Calculated properties

compound	symmetry	case	theory	remark	substitution energy [eV]
Zn5Mg3O8	No. 156	Ga replacing Zn (site 5 of 5), 1 in every 15 substituted	SevenNet-l3i5 (machine-learned potential)	-	-0.31
SiGe	No. 156	Sb replacing Ge (site 1 of 3), 1 in every 12 substituted	GGA-PBE	doubtful: it includes the strain energy of another functional's geometry	0.98
Ga2NP	No. 156	Si replacing N (site 1 of 2), 1 in every 8 substituted	MACE-MPA-0 (machine-learned potential)	-	1.35
MoN	No. 194	Sb replacing Mo (site 2 of 2), 1 in every 16 substituted	GGA-PBE	-	4.34